With r2SCAN+rVV10, we obtain for a rearranged form of amorphous Si3N4 with F and NH, after replacing 1.7 N per nm² by 3 F each (1.16 nm² cell) (remark: a rebuilt layer, which a real surface needn't reach; one patch of a glass that a learned potential made) a LUMO energy of the top half of the slab with respect to the vacuum level of -2.66 eV.
With r2SCAN+rVV10, we obtain for GaN(0001) after 5.7 HCl per nm² adsorb on a surface having three Ga–OH and one Ga–H₂O per four top-layer Ga atoms (cell area 1.05 nm²) (remark: a rebuilt layer, which a real surface needn't reach; the polar slab has an unscreened field; the starting surface has a lower form) a LUMO energy of the top half of the slab with respect to the vacuum level of -4.36 eV.
Calculations on SiO₂(0001) (α-quartz, initially bare, Si-O-Si terminated) after O → 2 Cl substitution at 3.5 sites/nm² (cell area 1.44 nm²) with HSE06//r2SCAN+rVV10 (remark: a rebuilt layer, which a real surface needn't reach) yield a LUMO energy of the top half of the slab with respect to the vacuum level of -1.36 eV.